unpassivated surface of amorphous Al2O3, etch step CH3F(g) → CH3 (on 1 O) + F (on 1 Al), with the surface's O-Al and O-Al formed, and O-Al parted (CH3F breaking its C-F bond), 1.11 nm² slab model by r2SCAN+rVV10 (remark: not checked against measurements; one patch of a glass that a learned potential made) -> adsorption energy before reaction (negative if bound) -0.96 eV, reaction energy (from the separated reactants to the product) -2.12 eV
otherwise bare GaN(10-10), reaction SiH4(g) + NH2* → NH(SiH3)* + H2(g) (exchange with a surface group; the molecule's Si atom gives one of its own H atoms to the leaving group, and takes the surface's) at a surface Ga atom, with an H-terminated N neighbour, 1.32 nm² supercell by RPBE//r2SCAN+rVV10 (remark: not checked against measurements; the reference surface relaxed to a lower form; the surface rearranged as it relaxed) -> adsorption energy before reaction (negative if bound) 0.10 eV
Ti-terminated TiN(111) slab, bare, etch step SF6(g) → 6 F (each on 3 Ti) + S (on 3 Ti) (SF6 breaking its S-F bond), A = 0.93 nm² per surface cell by RPBE//r2SCAN+rVV10 (remark: not checked against measurements; its electronic state is in doubt; r2SCAN+rVV10's magnetism here may be an artefact) -> adsorption energy before reaction (negative if bound) 0.17 eV
amorphous Si3N4 substrate covered with NH2 at 4.3 per nm² and NH at 4.3 per nm², etch step (*N)3SiF + HCl(g) → (*N)2SiClF + *NH (HCl breaking the Si-N back bond), Si center, neighbors before reaction F (1.61 Å), N (1.74 Å), N (1.74 Å) and N (1.75 Å), scission of the 1.74 Å bond, 1.16 nm² cell by RPBE//r2SCAN+rVV10 (remark: not checked against measurements; a proton is already shared or passed in the adsorbed state; one patch of a glass that a learned potential made; one site of one small amorphous model; the surface is metastable, as it has a lower form) -> adsorption energy before reaction (negative if bound) -0.57 eV